Formula & Functional & Remark & Reaction energy at infinite separation of the adsorbed species [eV] \\
\hline
the reaction PF2O* → PF2* + O* on Rh(100) & RPBE//rev-vdW-DF2 & not checked against measurements & 0.42 \\